Computed values

interfacial Ga at coincident Mo(001)/TiN(001), solute substitution for Mo at a distance of 1.8 Å from the interface plane, one solute per 0.79 nm², 8:9 surface-cell coincidence, 45° rotation, strain on TiN -0.7% and -0.7% by DFT (r2SCAN) (remark: not checked against measurements; an idealized interface, with no sites tried inside the TiN) => segregation energy ΔE<sub>seg</sub> from a bulk Mo substitutional site (negative if bound) -1.64 eV
Mn-doped Σ7 (321)[-111] symmetric tilt grain boundary in bcc Mo, solute swapped for a Mo atom 2.0 Å from the plane of the boundary, one per 0.93 nm² of boundary area by DFT (r2SCAN) (remark: this method missed its lab check) => segregation energy ΔE<sub>seg</sub> from a bulk Mo substitutional site (negative if bound) -0.14 eV
Zn-segregated Mo(110)/Ru(0001) coincidence interface, substitutional solute on the most compressed Mo site, one solute atom per 1.05 nm² of interface, 15:16 surface-cell coincidence, in-plane rotation of 24.7°, in-plane strains of 3% and 0.9% in Ru by DFT (r2SCAN) (remark: not checked against measurements; an idealized interface, with no sites tried inside the Ru) => segregation energy ΔE<sub>seg</sub> from a bulk Mo substitutional site (negative if bound) -0.19 eV
S-segregated Mo(110)/Ti(0001) coincidence interface, 1.05 nm² of interface per solute atom, supercell with 15:14 surface cells, rotation angle 0.4°, in-plane strains in Ti of 1.4% and -0.6% by DFT-PBEsol (remark: not checked against measurements; an idealized interface, with no sites tried inside the Ti; the partner has distorted; a lower, rearranged form isn't counted) => segregation energy at the most stable site, relative to a substitutional site in bulk Mo (negative = favorable segregation) -3.58 eV